organosilica glass (SiCOH) with equimolar CH3 and Si (model composition Si₂₂C₂₂O₃₃H₆₆), reaction Si-CH3 + HBr → Si-Br + CH4 of one molecule with one Si-CH3 bond, one bond chosen for a low TS, 1.85 Å long, coordination 2 O + 2 C at the attacked Si and 3 H + 1 Si at the leaving C, angles to the bond at that C 111°, 111°, 113°
functional: transition-state theory on r²SCAN+rVV10
remark: not checked against measurements; the glass is a bond-switching model; no tunnelling or back reaction
pre-exponential factor including the ZPE term at 25 °C (log10 of the value in s⁻¹): 11.5
decadic logarithm of the rate coefficient in s⁻¹ for a molecule in the site neighbouring the bond at 400 °C: 2.1
log10 per-bond rate (s⁻¹, equilibrated with 1 bar of gas, 400 °C): -2.6
pre-exponential factor including the ZPE term at 400 °C (log10 of the value in s⁻¹): 11.9
decadic logarithm of the rate coefficient in s⁻¹ for a molecule in the site neighbouring the bond at 900 °C: 6.3
log10 per-bond rate (s⁻¹, equilibrated with 1 bar of gas, 900 °C): 0.9